(100)-oriented BaPt5Ge2 surface (space group No. 71)
functional: DFT (r2SCAN)
work function: 4.05 eV

Ta2WRu (space group Fm-3m), (211) surface
functional: DFT (r2SCAN)
work function: 4.02 eV

Co4Ga3Sn (space group R-3m), (11-20) surface
functional: DFT (r2SCAN)
work function: 4.64 eV

(211)-oriented bcc Fe surface
functional: DFT (r2SCAN)
work function: 4.03 eV
experiment: Fe (α, Im-3m): work function = 4.5 eV (polycrystal, Richardson value with fitted prefactor, thermionic emission)

(100)-oriented A15 Ti3Ir surface
functional: DFT (r2SCAN)
work function: 3.83 eV

(201)-oriented Co5B16 surface (space group No. 51), no spin
functional: DFT (r2SCAN)
work function: 4.92 eV

(10-10)-oriented Co6Si2B surface (space group No. 189)
functional: DFT (r2SCAN)
work function: 4.78 eV

(110)-oriented ScTcGa surface (space group No. 74)
functional: DFT (r2SCAN)
work function: 3.75 eV

(001)-oriented ZrTaN surface (space group No. 129)
functional: DFT (r2SCAN)
work function: 2.88 eV

(116)-oriented Fe2Co surface (space group No. 139)
functional: DFT (r2SCAN)
work function: 4.13 eV

(133)-oriented Ca2Rh5B4 surface (space group No. 69)
functional: DFT (r2SCAN)
work function: 3.87 eV

CaPd3Si2 (space group C2/m), (11-3) surface
functional: DFT (r2SCAN)
work function: 4.20 eV

LaTi2Ir2 (space group I4/mmm), (103) surface
functional: DFT (r2SCAN)
work function: 3.33 eV

(10-10)-oriented W2Mn3Si surface (space group No. 194)
functional: DFT (r2SCAN)
work function: 4.53 eV

(021)-oriented Ca3Bi2O surface (space group No. 63)
functional: r²SCAN+rVV10
work function: 3.94 eV

(100)-oriented Fe3Co4Si surface (space group No. 139)
functional: DFT (r2SCAN)
work function: 4.87 eV

(0001)-oriented Zr5CuSn3 surface (space group No. 193)
functional: DFT (r2SCAN)
work function: 3.44 eV

(20-21)-oriented ErCo3Ga2 surface (space group No. 191)
functional: DFT (r2SCAN)
work function: 4.30 eV

(10-10)-oriented MAX-phase Ta2GaC surface
functional: DFT (r2SCAN)
work function: 3.99 eV

(101)-oriented FeCo4Al surface (space group No. 12)
functional: DFT (r2SCAN)
work function: 4.79 eV

(013)-oriented Y2Co2Al surface (space group No. 71)
functional: DFT (r2SCAN)
work function: 3.48 eV

(221)-oriented ThWB4 surface (space group No. 65)
functional: DFT (r2SCAN)
work function: 3.68 eV

(110)-oriented La5Ag3 surface (space group No. 123)
functional: DFT (r2SCAN)
work function: 2.87 eV

(132)-oriented Ir3Zn2Si surface (space group No. 65)
functional: DFT (r2SCAN)
work function: 5.13 eV